Computed values

cubic Y2O3 in Ia-3, Ti on Y's site, charge +2, spin 1/2, on the Y site with 6 O at a mean 2.28 Å, about C1 symmetry, nucleus: Ti with 5 O at 1.85 to 2.13 Å, part of the defect, 2.93 Å from the atom with the most spin by DD-PBE0 on HSE06 geometries → integrated spin magnetization in the atom's Voronoi volume -0.015 electrons
hydroxylated (101) face of α-cristobalite SiO2 with 4.9 OH nm⁻² present as single silanols, band of the wag of NH2 bonded to Mo (mixed with the Mo-N stretch of NH2 bonded to Mo; one mode per cell) at the reacting site after the step O-MoCl4* + NH3 → O-MoCl3(NH2)* + HCl (earlier: MoCl5 binds at O-H and loses Cl as HCl), cell covering 1.6 square nanometres by r²SCAN+rVV10 (remark: the product may have lower forms; less sure, as it couples to atoms that were held) → contribution of the assigned motion to the band 48 %
Pt in Fm-3m, Ga solute atom at an Pt lattice site, coherent TB on (111), by r2SCAN → Bader charge of Ga at the site nearest the fault plane 1.02 e, d_min(Ga–X) at the site nearest the fault plane, X = any neighboring atom 2.756 angstrom, QTAIM charge of Ga at a site remote from the fault 1.03 e, shortest interatomic distance to Ga at a site far from the fault 2.744 angstrom, V_rel (far from the fault) -1.4 Å^3
zinc and hafnium co-doped AlN, hexagonal BN-like polymorph with planarity enforced, 16.7% and 16.7% of cation sites respectively, epitaxial constraint: wurtzite-phase (0001), biaxial strain 0%, single quasirandom configuration, Al32Zn8Hf8N48 by r²SCAN+rVV10 (remark: not checked against measurements) → ΔE relative to the wurtzite film 316.3 meV per formula unit
inward transport of N at the Si-terminated RhSi(011) surface (MnP structure type), lattice setting b < a < c, most weakly held atom of the N overlayer at 5.1 × 10¹⁴ atoms/cm² (4 per cell), the remaining atoms left on the surface, initial state the most stable surface site, final state the most stable site at depth ≤ 2.15 Å by rev-vdW-DF2 (remark: not checked against measurements; metastable, as a structure with another adatom moved lies lower; the saddle leads to a state with another adatom moved) → E_a (overall, without ZPE) 1.62 eV, ZPE correction to the activation energy -0.03 eV, pre-exponential factor k_0 of the rate coefficient at 300 °C 5.7e+12 s⁻¹
interstitial H defect in the near-interface region of an amorphous SiO2/monolayer MoS2 stack, depth of 5.1 Å in amorphous SiO2 from interface 2, 1 O neighbor(s) in charge state +1, 1 Si neighbor(s) in charge state -1 by r²SCAN+rVV10 (remark: one site in one model; its depth differs with its charge; the same calculation in HSE06 missed its lab check) → trap level E_t(+1/-1) measured from E_V of the MoS2 monolayer 1.59 eV
c-BAs, substitutional silicon on the boron site neighboring substitutional carbon on the arsenic site (SiB–CAs), charge 0, atom: C with 3 B at 1.72 Å and 1 Si at 1.89 Å, part of the defect by r²SCAN ΔSCF (remark: such values missed their lab check; one k-point can split like atoms by about 0.3 eV) → C 1s core-level binding energy shift relative to substitutional C on the As site in charge state -1 0.63 eV, C 1s initial-state CLS vs. C_As (q = -1) 0.68 eV, C 1s XPS shift due to final-state effects (referenced to carbon substituting for arsenic in the -1 charge state) -0.05 eV
Si(100)-(2×1), with one Br on each dimer atom, one impact of a neutral 50 eV Ar atom, incident at 30° from the normal, on a line that passes 1.79 Å from Br 2.1 Å above the top and 1.40 Å from Si at the top, slab at 0 K, depths below the host's highest atom, negative above it by r²SCAN molecular dynamics (remark: one trajectory, not a mean) → slab kinetic energy at 0.8 fs 0.00 eV, slab kinetic energy at 5 fs 0.00 eV, slab kinetic energy at 9.2 fs 0.00 eV, slab kinetic energy at 13.4 fs 0.02 eV, slab kinetic energy at 17.7 fs 0.19 eV, slab kinetic energy at 22.2 fs 0.95 eV